| Crystal | Symmetry | Functional | Atomic volume [Å³/atom] |
|---|---|---|---|
| tetragonal ZnPtSi₄N₄ | P4₂/mcm | DFT-PBEsol | 29 |